First-principles data

Within HSE06, Ti5Ru3Ga2 in P3m1 is found to have a N(E) within ~0.2 eV of E_F of 0.606 states/eV per atom. Within PET-OMat-S (machine-learned potential), Co3Ga2In2 in R-3m is found to have a ΔE_f of 0.0 eV per atom. CdTlN3O6 in R3 was studied in SevenNet-l3i5 (machine-learned potential), where its ΔE_f equals -0.5 eV per atom. Within MACE-MPA-0 (machine-learned potential), Nb3Mo13 in Amm2 is found to have a lowest ω_opt(Γ) (< 0 if imaginary) of 133.6 cm⁻¹. Within HSE06+D3, C12H10Cl2HgN2O4 in P-1 is found to have an electron band mass of 4.82 m₀. Ge4Si7C in P3m1 was studied in r2SCAN, where its cell volume per atom equals 19 Å³/atom. Ti6CoPt in I4/mmm (+1% biaxial strain in the (001) plane) was studied in PBEsol, where its cell volume per atom equals 15 Å³/atom. C28H18N6 in P-1 was studied in rVV10, where its maximum first-shell bond length around carbon equals 1.499 Å. Within rev-vdW-DF2, CaV2O2F8 in C2/m (at 1 GPa) is found to have a cell volume per atom of 13 Å³/atom. ordered Mg0.5Zn0.5Co2S4 in F-43m (-2% biaxial strain in the (111) plane) was studied in HSE06, where its calculated minimum vertical band gap equals 2.414 eV, its energy relative to the unstrained structure equals 9.627 meV/atom and its average in-plane stress (σ_xx + σ_yy)/2 (tensile > 0) equals -4.740 GPa. Within HSE06+D3(BJ), C6H9BF3NO in P2_1/c is found to have a calculated minimum vertical band gap of 5.040 eV. TaV2S3Se3 in Cm (on the lattice of TaMo2S3Se3) was studied in r²SCAN+D3(BJ), where its magnetization M equals 0.3 μ_B/atom. RuNi2Cu2Al5 in P4mm was studied in r2SCAN, where its N(E) within ~0.2 eV of E_F equals 0.251 states/eV per atom, its arithmetic mean of the Voigt and Reuss shear moduli equals 92.43 GPa, its Young's modulus (Voigt–Reuss–Hill average) equals 233.6 GPa, its elastic stiffness c11 equals 247.4 GPa, its elastic stiffness c12 equals 133.0 GPa and its elastic stiffness c13 equals 114.4 GPa. Be8Ta3Ti in Fmmm was studied in HSE06, where its compression modulus equals 169 GPa. Hf2InN in R-3m (+1% uniaxial strain along [11-20]) was studied in MS1 (remark: doubtful), where its mean magnitude of the group velocity on the Fermi surface equals 4.629 10⁵ m/s. Within rVV10, C4H7BrINS2 in Cc (-1.5% uniaxial strain along [100]) is found to have a hole conductivity effective mass (directional harmonic mean) of 2.229 m₀, an energy relative to the unstrained structure of 0.046 meV/atom and a uniaxial tensile stress (negative in compression) of -0.058 GPa.